Computed values

When cleavage of the Al–CH₃CH(CH₂)CH₃ bond in adsorbed Al(CH₃CH(CH₂)CH₃)Cl₂, yielding AlCl₂* + CH₃CH(CH₂)CH₃*, on Al/Sc-terminated Al₃Sc(111) is calculated with RPBE//rev-vdW-DF2, the E_TS − E_IS, with the adsorbed reactant as initial state is 0.91 eV and the transition-state level on the energy profile, with the gas-phase reactant as zero is 0.30 eV.
We ran r2SCAN+rVV10//rev-vdW-DF2 on the reaction Ru(cymene)(chd)* → Ru(cyclo[C(CH(CH2)(CH3))CHCHC(CH3)CHCH])(chd)* + H* on Ru(10-15) (chd: 1,3-cyclohexadiene, cymene: p-cymene) (remark: the same calculation in rev-vdW-DF2 missed its lab check) and found that its E_TS − E_IS, with the adsorbed reactant as initial state is 0.65 eV and its transition-state level on the energy profile, with the gas-phase reactant as zero is -5.75 eV.
When the reaction AlH(CH3)Cl* → AlHCl* + CH3* on Al/Ni-terminated NiAl(110) is calculated with optB88-vdW//rev-vdW-DF2 (remark: the same calculation in rev-vdW-DF2 missed its lab check), the E_TS − E_IS, with the adsorbed reactant as initial state is 0.79 eV and the transition-state level on the energy profile, with the gas-phase reactant as zero is -1.08 eV.
When the reaction CNH2* → NH2* + C* on Hf/N-terminated HfN(100) is calculated with r2SCAN+rVV10//rev-vdW-DF2 (remark: the same calculation in rev-vdW-DF2 missed its lab check; the program warned about an electronic state), the E_TS − E_IS, with the adsorbed reactant as initial state is 0.51 eV.
We ran rev-vdW-DF2 on the reaction Co(Cp)* → Co(cyclo[CCHCHCHCH])* + H* on Co/Si-terminated CoSi(100) (remark: this method missed its lab check) and found that its E_TS − E_IS, with the adsorbed reactant as initial state is 0.87 eV.
When the reaction Mo(EtCp)2* → Mo(cyclo[C(CHCH3)CHCHCHCH])(EtCp)* + H* on Mo(110) is calculated with RPBE//rev-vdW-DF2, the E_TS − E_IS, with the adsorbed reactant as initial state is 0.56 eV.
When Al(C₂H₅)₃I* dissociation into Al(C₂H₅)₂I* and C₂H₅* on the Al-terminated θ-CuAl₂(001) surface is calculated with r2SCAN+rVV10//rev-vdW-DF2 (remark: the same calculation in rev-vdW-DF2 missed its lab check; the saddle is mainly another motion than the bond's breaking), the E_TS − E_IS, with the adsorbed reactant as initial state is 0.47 eV.
We ran r2SCAN+rVV10//rev-vdW-DF2 on CHC* dissociation to CH* + C* on β-Mo₂N(001) (Mo/N termination) (remark: the same calculation in rev-vdW-DF2 missed its lab check; the saddle has no imaginary mode on a rigid slab; a much lower path may exist) and found that its E_TS − E_IS, with the adsorbed reactant as initial state is 1.64 eV.
When the reaction SiI* → I* + Si* on Si-terminated C49-TiSi2(021) (axes a < c < b) is calculated with r2SCAN+rVV10//rev-vdW-DF2 (remark: the same calculation in rev-vdW-DF2 missed its lab check; the barrier may be too low, as DFT didn't follow the whole path), the E_TS − E_IS, with the adsorbed reactant as initial state is 0.48 eV.
When the reaction W((CH3)3CN)2(N(CH3)2)2* → W((CH3)3CN)2(N(CH3)2)* + N(CH3)2* on W(110) is calculated with RPBE//rev-vdW-DF2 (remark: the top lies below the separated reactants or products), the E_TS − E_IS, with the adsorbed reactant as initial state is -0.05 eV and the transition-state level on the energy profile, with the gas-phase reactant as zero is -0.67 eV.
When H abstraction from SiH₃N(C(CH₃)(NCH₃))(CH₃)* by the Si-terminated NiSi₂(111) surface to give SiH₂N(C(CH₃)(NCH₃))(CH₃)* and H* is calculated with RPBE//rev-vdW-DF2 (remark: it probably has a faster way to split; the reactant is unbound in this method, so this means little), the E_TS − E_IS, with the adsorbed reactant as initial state is 0.18 eV.
When CH₃O(ads) → CH₃(ads) + O(ads) on hexagonal MoSi₂(101̄1) (Si termination) is calculated with RPBE//rev-vdW-DF2, the E_TS − E_IS, with the adsorbed reactant as initial state is 1.72 eV.
We ran optB88-vdW//rev-vdW-DF2 on the reaction Ti(N(CH3)2)2Cl* → Ti(N(CH3)2)2* + Cl* on Al-terminated γ-TiAl(110) (remark: the same calculation in rev-vdW-DF2 missed its lab check) and found that its E_TS − E_IS, with the adsorbed reactant as initial state is 0.52 eV.
We ran rev-vdW-DF2 on the reaction C2H4* → CH2CH* + H* on Rh(111) (remark: this method missed its lab check) and found that its E_TS − E_IS, with the adsorbed reactant as initial state is 0.45 eV and its transition-state level on the energy profile, with the gas-phase reactant as zero is -0.81 eV.
We ran r2SCAN+rVV10//rev-vdW-DF2 on the elementary step *SiCl₂ → *SiCl + *Cl over Sc/Si-terminated ScSi(010) (lattice parameters ordered c < a < b) (remark: the same calculation in rev-vdW-DF2 missed its lab check; the barrier may be far too high, as the path may not begin at the reactant's lowest pose; only an estimate, as no saddle converged) and found that its E_TS − E_IS, with the adsorbed reactant as initial state is 0.60 eV and its transition-state level on the energy profile, with the gas-phase reactant as zero is -2.83 eV.
We ran optB88-vdW//rev-vdW-DF2 on *CH₃CH₂CH → *CH₃CH₂C + *H over Ir(211) (remark: the same calculation in rev-vdW-DF2 missed its lab check) and found that its E_TS − E_IS, with the adsorbed reactant as initial state is 0.38 eV.